DFT results

Q: What does SevenNet-0 (machine-learned potential) give for CdMnSSe (space group Cm) (-1.5% biaxial strain in the (001) plane)?
A: The E(ε) − E(0) is 1.892 meV/atom and the mean biaxial stress (tension positive) is -0.779 GPa.

Task: estimate the PET-MAD-S 1.6 (machine-learned potential) result for TaNb7N8 (space group Fmm2) ([001] axis strained by -3%, remaining dimensions unchanged).
Answer: E(ε) − E(0) 15.65 meV/atom and uniaxial stress σ (positive in tension) -15.82 GPa

Q: What does PET-OMat-S (machine-learned potential) give for NbWTi2O8 (space group Pm) (-0.5% biaxial strain parallel to (001))?
A: The E(ε) − E(0) is 0.464 meV/atom and the mean biaxial stress (tension positive) is -1.242 GPa.

Task: estimate the rigid-ion Morse (force field) result for Sr2TiSnO6 (space group P4/mmm) (+4.5% shear strain between [110] and [001]).
Answer: E(ε) − E(0) 8.410 meV/atom and σ_shear 4.707 GPa

Q: What does PBE+D3(BJ) give for TiS3 (titanium trisulfide) (space group P21/m) (+0.75% biaxial strain parallel to (001))?
A: The E(ε) − E(0) is 0.812 meV/atom and the mean biaxial stress (tension positive) is 1.167 GPa.

Task: estimate the CHGNet 0.3.0 (machine-learned potential) result for o-hafnium oxide (space group Pca21) ((001) in-plane biaxial strain of +1.5%, no out-of-plane cell relaxation).
Answer: E(ε) − E(0) 5.344 meV/atom and mean biaxial stress (tension positive) 4.971 GPa

Task: estimate the PET-OMAD-S (machine-learned potential) result for TaNb2CN2 (space group Immm) (+1% uniaxial strain along [010]).
Answer: E(ε) − E(0) 1.866 meV/atom and uniaxial stress σ (positive in tension) 5.574 GPa

Q: What does PET-MAD-S 1.6 (machine-learned potential) give for ZrTiO4 (zirconium titanate) (space group Cmmm) (+2% biaxial strain parallel to (001))?
A: The E(ε) − E(0) is 10.04 meV/atom and the mean biaxial stress (tension positive) is 6.704 GPa.

Task: estimate the r2SCAN+rVV10 result for TiPBr (space group P-6m2) (-1.5% biaxial strain parallel to (0001)).
Answer: E(ε) − E(0) 5.625 meV/atom and mean biaxial stress (tension positive) -2.471 GPa

Q: What does PBE+D3(BJ) give for Ta2WMoSe8 (space group Pmm2) (+3.6% biaxial strain in the (010) plane, other dimensions held)?
A: The E(ε) − E(0) is 30.85 meV/atom and the mean biaxial stress (tension positive) is 6.472 GPa.

Q: What does PET-OMAD-S (machine-learned potential) give for paraelectric lithium niobate (-2% biaxial strain parallel to (11-20))?
A: The E(ε) − E(0) is 8.202 meV/atom and the mean biaxial stress (tension positive) is -6.393 GPa.

Task: estimate the PET-MAD-S 1.6+D3(BJ) (machine-learned potential) result for zinc-blende aluminum phosphide (uniaxial strain ∥ [001]: +0.75%).
Answer: E(ε) − E(0) 0.350 meV/atom and uniaxial stress σ (positive in tension) 0.698 GPa

Q: What does GGA-PBEsol give for HfZrO4 (space group P-4m2) (-2% biaxial strain in the (001) plane)?
A: The E(ε) − E(0) is 17.29 meV/atom and the mean biaxial stress (tension positive) is -12.61 GPa.

Task: estimate the PET-OMAD-S (machine-learned potential) result for InSb (indium antimonide) (space group Immm) ((100) in-plane biaxial strain of -1.5%, no out-of-plane cell relaxation).
Answer: E(ε) − E(0) 4.737 meV/atom and mean biaxial stress (tension positive) -1.972 GPa

Task: estimate the PET-MAD-S 1.6 (machine-learned potential) result for BaCaGa2Bi2 (space group P2/m) (+2.4% uniaxial strain along [100], other dimensions held).
Answer: E(ε) − E(0) 2.620 meV/atom and uniaxial stress σ (positive in tension) 1.097 GPa

Task: estimate the GGA-PBEsol result for Ru2GaP (space group P21) (uniaxial strain ∥ [001]: -2%).
Answer: E(ε) − E(0) 3.133 meV/atom and uniaxial stress σ (positive in tension) -3.595 GPa

Q: What does SevenNet-0 (machine-learned potential) give for SiP2O7 (silicon pyrophosphate) (space group P63/m) (+1.5% biaxial strain parallel to (0001))?
A: The E(ε) − E(0) is 2.208 meV/atom and the mean biaxial stress (tension positive) is 1.967 GPa.

Q: What does PET-MAD-S 1.6 (machine-learned potential) give for LiAgTaNbO6 (space group R3) (uniaxial strain ∥ [1-100]: +1%)?
A: The E(ε) − E(0) is 0.526 meV/atom and the uniaxial stress σ (positive in tension) is 1.516 GPa.

Task: estimate the LAK result for cubic tantalum carbide (uniaxial strain ∥ [111]: -0.75%) (remark: doubtful: it includes the strain energy of another functional's geometry).
Answer: E(ε) − E(0) 3.381 meV/atom

Task: estimate the GGA-PBEsol result for K3NaCr2O8 (space group P-3m1) (+2% biaxial strain in the (10-10) plane, other dimensions held).
Answer: E(ε) − E(0) 2.353 meV/atom and mean biaxial stress (tension positive) 1.401 GPa

Q: What does CHGNet 0.3.0 (machine-learned potential) give for CdZnSe2 (space group P3m1) (+3% shear strain between [1-100] and [0001])?
A: The E(ε) − E(0) is 0.055 meV/atom and the σ_shear is 0.070 GPa.

Task: estimate the MACE-MPA-0 (machine-learned potential) result for Fe5Co3 (space group C2/m) (+2.4% biaxial strain in the (001) plane, other dimensions held).
Answer: E(ε) − E(0) 19.13 meV/atom and mean biaxial stress (tension positive) 10.35 GPa

Q: What does GGA-PBE give for Mg2Cd2HgSe5 (space group P3m1) (-1.5% biaxial strain parallel to (11-20))?
A: The E(ε) − E(0) is 2.662 meV/atom and the mean biaxial stress (tension positive) is -0.907 GPa.

Task: estimate the GGA-PBEsol result for Ge4Si (space group Imma) (-3% biaxial strain parallel to (010)).
Answer: E(ε) − E(0) 21.74 meV/atom and mean biaxial stress (tension positive) -5.166 GPa